Compound & Space group & System & Theory & Remark & Result \\
\hline
SnPt$_{3}$Te$_{8}$ (tin platinum telluride) & #164 & +2% biaxial strain in the (0001) plane, other dimensions held & HSE06+D3(BJ) & - & electronic DOS in a window of about ±0.4 eV centered on the Fermi energy 0.284 states/eV per atom \\
Ti-Co-Al compound Ti$_{2}$Co$_{3}$Al & #123 & - & vdW-DF-C09 & - & net magnetization 0.25 μB per atom \\
In4GaPSb4 & R3m & - & HISS & - & volume 31.5 A^3/atom \\
Au3PS4 & P-43m & - & PET-OMAD-S (machine-learned potential) & - & bulk modulus B$_{0}$ 81 GPa \\
A15 Nb$_{3}$Al & - & - & SG4 & - & volume 17.0 A^3/atom \\
PtCu6Ga & P-6m2 & - & WC & doubtful & electronic DOS in a window of about ±0.2 eV centered on the Fermi energy 0.326 states/eV per atom \\
La2As & I4/mmm & - & MACE-MPA-0 (machine-learned potential) & - & VRH shear modulus G 32.13 GPa; Young's modulus E in the Hill approximation 81.12 GPa; elastic tensor component C$_{11}$ 93.71 GPa; elastic tensor component C$_{12}$ 40.90 GPa; elastic tensor component C$_{13}$ 37.64 GPa; elastic tensor component C$_{33}$ 92.17 GPa \\
H1 Ho1 Se1 & #187 & - & BEEF-vdW & not the ground state & volume 17.2 A^3/atom \\